First-principles data

Task: estimate the r2SCAN ΔSCF on r2SCAN+rVV10 geometries result for a Ta atom (in Cl3H2NTa; bonded to N and 3 Cl, and to N of the surface) of the adsorbed product of the step N-TaCl4* + NH2 → N-TaCl3(NH2)* + Cl (earlier: TaCl5 binds at N-H and loses Cl as HCl) on θ-TaN(0001), with a full layer of NH in the places of the next N (coverage 1.12 per nm²) (remark: its lab check passed, but had no case like this; an idealized termination; the slab is probably too thin, so it may be 0.4 eV off; the product may have lower forms; less sure for a transition metal in a compound).
Answer: XPS chemical shift of Ta 4f7/2 from the substrate component 1.17 eV, initial-state part of BE(Ta 4f7/2) − BE(substrate Ta 4f7/2) 1.54 eV and screening component of the substrate-referenced tantalum 4f7/2 binding-energy shift -0.37 eV

Q: What does r2SCAN ΔSCF on r2SCAN+rVV10 geometries give for a Ta atom (bonded to 5 Cl, and to O of the surface) of intact adsorbed TaCl5 on bare monoclinic ZrO2(-111) (coverage 0.75 per nm²) (remark: not checked against measurements; less sure for a transition metal in a compound)?
A: The Ta 4f7/2 BE shift from Ta with 5 bonded Cl neighbors in TaCl5 vapor is -1.91 eV, the initial-state contribution to the Ta 4f7/2 core-level shift relative to Ta bonded to 5 Cl in gas-phase TaCl5 is -0.61 eV and the core-hole screening part of the Ta 4f7/2 CLS relative to Ta coordinated to 5 Cl in an isolated TaCl5 molecule is -1.30 eV.